Simulation summary

Within RPA+ on r2SCAN's orbitals, Mn hopping between interstitial positions in GaP (zinc-blende, neutral charge state, unpaired electrons: 3) is found to have a barrier to long-range migration in 3D of 0.61 eV. Within r2SCAN, Zn hopping between interstitial positions in SiC (P6_3mc, hexagonal) (4H, neutral charge state) is found to have an energy barrier for migration within the (0 0 1) plane of 0.77 eV and an upper-bound migration barrier for 3D percolation of 1.27 eV. Within r2SCAN, Co migration by the vacancy mechanism in Au (Fm-3m) (fcc, on Au's site, paired with a vacancy of Au) is found to have an E_mig for 3D diffusion of 0.60 eV, a maximum saddle-point energy of jumps in which the solute moves of 0.60 eV, a Qd of 1.04 eV, a vacancy formation energy of 0.46 eV and a solute–vacancy pair binding energy (negative = repulsive) of 0.01 eV. Experiment gives Au (Fm-3m) an activation energy of diffusion of 42 kcal/mol (for Co). La vacancy (V_La) diffusion in La2O3 (hexagonal, 3- charge state) was studied in RPA+ on r2SCAN's orbitals (remark: not checked against measurements), where its migration energy for a single jump over the shortest distance (3.77 Å) equals 2.10 eV. Within HSE06, Sb migration by the vacancy mechanism in Si (Fd-3m) (diamond-cubic, on Si's site, paired with a vacancy of Si, charge -1) is found to have an E_mig for 3D diffusion of 1.09 eV. Co migration by the interstitial mechanism in Y3Al5O12 (garnet, charge +3, unpaired electrons: 4) was studied in HSE06 (remark: this method missed its lab check), where its barrier to long-range migration in 3D equals 0.98 eV. Within HSE06, S hopping between interstitial positions in SnO (P4/nmm, tetragonal) (tetragonal, neutral charge state) is found to have an energy barrier for migration within the (0 0 1) plane of 1.18 eV. Within r2SCAN on a learned potential's paths, Zr vacancy (V_Zr) diffusion in ZrRhP (Pnma, orthorhombic) (path: the easiest) is found to have a migration barrier of 3.16 eV.